Computed values

Q: What does r²SCAN + T-matrix and Boltzmann transport give for Rh_Si in 3C-silicon carbide (q = +1, n_def = 1 × 10²⁰ cm⁻³, no scattering by free carriers) (remark: this method missed its lab check on dopants that give free carriers; the defect's scattering is probably a little low; may not be converged in the phonon mesh)?
A: The lattice thermal conductivity at 300 K with defect scattering from force-constant changes only is 354 W/mK.